Computed values

DFT (PBE) gives monoclinic Ge2 Si6 V1 W3 (Cm) a density of states within about 0.4 eV of the Fermi level of 0.261 states/eV per atom.
DFT-LDA predicts that rhombohedral Co6 Nb7 (R-3m) (ε_biax = -0.75% in the (0001) plane) has a density of states within about 0.4 eV of the Fermi level of 1.129 states/eV per atom.
DFT (PBE) predicts that orthorhombic Ge2 S8 Ti1 Zr1 (Immm) has a density of states within about 0.4 eV of the Fermi level of 0.216 states/eV per atom.
r2SCAN meta-GGA gives TiTaMoAl9 (Fmm2) a density of states within about 0.4 eV of the Fermi level of 0.223 states/eV per atom.
DFT (PBEsol) gives BaSrAu10 (P6/mmm) (+0.8% uniaxial strain along [0001]) a density of states within about 0.4 eV of the Fermi level of 0.361 states/eV per atom.
r2SCAN+rVV10 gives TiPdTe4 (P2/m) (on the lattice of TiFeTe4) a density of states within about 0.4 eV of the Fermi level of 0.554 states/eV per atom.
DFT (PBE) predicts that orthorhombic Cd3 Hg3 S1 Te5 (Pmmm) has a density of states within about 0.4 eV of the Fermi level of 0.380 states/eV per atom.
DFT (PBE) gives IrPt4Al7 (P2/m) (at 4 GPa) a density of states within about 0.4 eV of the Fermi level of 0.317 states/eV per atom.